Simulation summary

Calculations on Rb3NaNp2Se6 (C2/m) with r2SCAN+rVV10 yield a distance between the nearest neptunium and selenium atoms of 2.84 Å, a distance between the nearest sodium and selenium atoms of 3.03 Å and a distance between the nearest rubidium and selenium atoms of 3.33 Å.
Calculations on Sc6Ag5Sn (Immm) with r²SCAN yield a distance between the nearest scandium and silver atoms of 2.92 Å and a distance between the nearest scandium and tin atoms of 3.01 Å.
With r²SCAN, we obtain for VMn2Co (P4/mmm) a distance between the nearest manganese and cobalt atoms of 2.50 Å and a distance between the nearest vanadium and manganese atoms of 2.57 Å.
With r²SCAN, we obtain for Pd5Au7 (C2/m) a distance between the nearest palladium and gold atoms of 2.80 Å.
Calculations on TmBi2O4Br (P4/mmm) with r²SCAN yield a distance between the nearest bismuth and oxygen atoms of 2.22 Å, a distance between the nearest thulium and oxygen atoms of 2.35 Å and a distance between the nearest bismuth and bromine atoms of 3.47 Å.
With r²SCAN, we obtain for MgZr3Cu4 (I4/mmm) a distance between the nearest magnesium and copper atoms of 2.73 Å and a distance between the nearest zirconium and copper atoms of 2.73 Å.
With r2SCAN+U+rVV10, we obtain for SrPbMn2Cl8 (I-4m2) a distance between the nearest manganese and chlorine atoms of 2.35 Å, a distance between the nearest lead and chlorine atoms of 2.92 Å and a distance between the nearest strontium and chlorine atoms of 2.92 Å.
With r2SCAN+rVV10, we obtain for C3H7NO2 (P212121) a distance between the nearest hydrogen and nitrogen atoms of 1.04 Å, a distance between the nearest carbon and hydrogen atoms of 1.09 Å and a distance between the nearest carbon and oxygen atoms of 1.24 Å.
With r2SCAN+rVV10, we obtain for CsRb2CeCl8 (P2/m) a distance between the nearest cerium and chlorine atoms of 2.61 Å, a closest Cl–Cl contact distance of 2.73 Å, a distance between the nearest rubidium and chlorine atoms of 3.15 Å and a distance between the nearest cesium and chlorine atoms of 3.64 Å.
With r²SCAN, we obtain for La2PdZn3 (Pmm2) a closest Zn–Zn contact distance of 2.56 Å, a distance between the nearest palladium and zinc atoms of 2.65 Å, a distance between the nearest lanthanum and palladium atoms of 3.18 Å and a distance between the nearest lanthanum and zinc atoms of 3.18 Å.
With r²SCAN, we obtain for MoRu3 (Pmmn) a distance between the nearest molybdenum and ruthenium atoms of 2.67 Å and a closest Ru–Ru contact distance of 2.67 Å.
With r²SCAN, we obtain for SrRu2Ga3 (Cmcm) a distance between the nearest ruthenium and gallium atoms of 2.48 Å and a distance between the nearest strontium and gallium atoms of 3.09 Å.